According to HSE, a neutral Cu vacancy in Mg2NiCu3 (space group R-3m) (24-atom cell) has a density of states within about 0.4 eV of the Fermi level of 0.292 states/eV per atom.
According to HSE06+D3(BJ), TaS₃ (tantalum trisulphide) (space group P2₁/m) has a computed band gap of 0.49 eV. Experiment gives TaS3 (phase not stated) an optical gap of 0.16 eV (charge density wave state, full gap 2Delta, optical conductivity).
According to r²SCAN+SOC, an I atom occupying a Te lattice site in chalcopyrite silver indium ditelluride (site fraction 1/16) (remark: doubtful: it includes the strain energy of another functional's geometry) has a substitution energy of 0.57 eV.
At the GGA-PBEsol level, the (110) surface of Sc3HfCu2 (space group P4mm) (6.7 Å film) shows a surface energy of 1.40 J/m2.
At the HISS level, the (001) surface of HfCoAl₂ (space group Cmcm) (film thickness 6.6 Å) shows a work function of 3.78 eV.
At the MS-PBEl level, Cd substituting for Cu in CaCuO2 (space group P4/mmm) (12.5% Cd) shows a density of states within about 0.4 eV of the Fermi level of 0.153 states/eV per atom.
According to r²SCAN, the (100) surface of Pt₂Pd₈Bi (space group C2/m) (film thickness 6.9 Å) has a surface energy of 2.03 J/m2.
At the N12 level, a neutral Sn-on-Te antisite (site 3 of 4) in Sn2GeSeTe2 (space group P3m1) (48-atom cell, from the pure elements) (remark: doubtful: it includes the strain energy of another functional's geometry) shows a defect formation energy of 1.51 eV.